Simulation summary

| formula | symmetry | case | method | remark | highest zone-center phonon [cm-1] |
|---|---|---|---|---|---|
| PtTe2 | P-3m1 | -1% uniaxial strain along [11-20] | r2SCAN | without LO-TO splitting | 170 |